## yttrium carbodiimide (space group C2/m)
hybrid DFT (HSE06) results
magnetic moment: 0.00 μB/atom